First-principles data

We ran r2SCAN on Ge4Y3 in Cmcm, no. 63 and found that its density is 5.96 g cm⁻³, its E_compound − E_competing phases is 1 meV/atom, its cohesive energy of the solid is 4.85 eV per atom and its D(EF) is 0.28 per eV per atom.
We ran r2SCAN on the (10-17) surface of Mg3Rh4Cd in R-3m and found that its WF is 3.82 eV.
When Mg3In2Se6 in R3 is calculated with AMSET without the carriers' screening of phonons (r2SCAN's bands fitted to HSE06's, with spin-orbit coupling), the ratio of POP to total scattering rate for electrons in the pristine crystal at T = 600 K is 98 %, the n-type power factor anisotropy at 600 K (AMSET, best-axis peak over worst-axis value at the same doping) is 1.3, the n-type PF_max at 600 K (AMSET, best axis) is 3.3 μW/(cm K²), the n-type electrical conductivity from AMSET at a carrier density of 10¹⁹ cm⁻³ and T = 600 K is 71 S/cm and the electron mobility at n = 10¹⁹ cm⁻³ and 600 K (AMSET) is 44 cm2/V·s.
When AgAlSe4Sn in I-4, no. 82 is calculated with perturbation theory (r2SCAN), the ε_inf specified in the AMSET settings is 6.9.
When CrMg2O4 in Fd-3m, no. 227 is calculated with r2SCAN+U, the largest site-resolved magnetic moment is 1.56 Bohr magnetons, the magnetic polarization J is 0.00 T and the lowest energy among non-FM spin configurations, referenced to FM is -1 meV per magnetic atom.
When monoclinic double perovskite strontium yttrium niobate is calculated with r2SCANh, the total magnetic moment per atom is 0.00 Bohr magnetons per atom.
We ran r2SCAN+rVV10 on InAsSe in Pbam and found that its density is 5.51 g cm⁻³, its E_compound − E_competing phases is 21 meV/atom and its cohesive energy of the solid is 3.24 eV per atom.
We ran r2SCAN+rVV10 on Ba5Bi2O2 in Cc, no. 9 and found that its bulk elastic modulus is 34 GPa.
We ran r2SCAN+rVV10 on PrSmS3 in Pnma and found that its bulk elastic modulus is 84 GPa.
When AlPSeZn in R3m, no. 160 is calculated with HSE06, the computed bandgap is 2.89 eV.
We ran r2SCAN on D023 hafnium trialuminide in I4/mmm, no. 139 and found that its shear modulus is 90 GPa and its elastic modulus is 215 GPa.
We ran phonons at Γ and the response to a field (r2SCAN) on La2O5Sr2 in Cmce, no. 64 and found that its relative permittivity εr (static, AMSET input) is 30.1 and its effective phonon energy for polar optical scattering is 57 meV.
We ran r2SCAN with the coupling to phonons on antiperovskite Sc3InN in Pm-3m and found that its Sommerfeld coefficient γ (r2SCAN, SOC-corrected where applicable) is 6.52 mJ/(mol K²).
We ran DD-RSH-CAM with spin-orbit coupling on CsO6SbTe in Imma, no. 74 and found that its computed bandgap is 4.44 eV.
We ran r2SCAN on Co6GaMn5 in P-3m1, no. 164 and found that its shear modulus is 105 GPa and its elastic modulus is 265 GPa.
We ran r2SCAN+rVV10 on a (001)-oriented O4PbZr surface in P-421m, no. 113 and found that its E_surf is 1.35 J m⁻².
We ran HSE06 on Hg3S2Se in Imm2, no. 44 (temperature: 300, grain: 20) and found that its lattice thermal cond. κ_latt ∥ c (T = 300 K, HSE06, Boltzmann eq.) is 1.04 W m-1 K-1.
We ran r2SCAN on SeSi2 in Ama2, no. 40 (temperature: 300, grain: 20) and found that its lattice thermal conductivity along the most conductive direction at 300 K (BTE, r2SCAN) is 15.75 W m-1 K-1, its average lattice thermal conductivity κL at 300 K without isotope scattering (Boltzmann transport equation, r2SCAN) is 15.26 W m-1 K-1, its four-phonon scattering fraction for heat-carrying modes at 300 K from the Boltzmann transport equation with r2SCAN is 8.7 %, its cutoff MFP giving half of the total lattice thermal conductivity at 300 K by the BTE with the r2SCAN meta-GGA is 50.3 nm, its r2SCAN phonon thermal conductivity in the a direction at 300 K from Boltzmann transport theory is 13.20 W m-1 K-1 and its lattice contribution to the thermal conductivity along b at 300 K (Boltzmann transport, r2SCAN meta-GGA) is 15.75 W m-1 K-1.
We ran r2SCAN+rVV10 on CaPd6Sn4 in R-3m, no. 166 and found that its heat of formation is -0.56 eV per atom.
When CdK2O2 in Pbcn, no. 60 is calculated with r2SCAN, the computed bandgap is 1.83 eV.
We ran r2SCAN+rVV10 on Ca2Pd3 in R-3m and found that its total magnetic moment per atom is 0.00 Bohr magnetons per atom.
We ran r2SCAN+rVV10 on CHf3Tl in Pm-3m, no. 221 and found that its total magnetic moment per atom is 0.00 Bohr magnetons per atom.
When BaCaDy4O8 in Pmc21, no. 26 is calculated with PBE0 (remark: 4f levels left out), the computed bandgap is 5.68 eV.
When ilmenite-type magnesium metagermanate in R-3, no. 148 is calculated with r2SCAN+U, the clamped-ion dielectric permittivity ε(∞) is 3.38, the lowest zone-centre optical mode frequency is 204 1/cm, the frequency of the highest optical mode at the Γ point (LO–TO splitting included) is 758 1/cm, the ω_min of the polar optical modes is 310 1/cm and the static birefringence is 0.